DFT results

Within r2SCAN, C14 TaMn2 is found to have a magnetic moment of 0.00 μB/atom.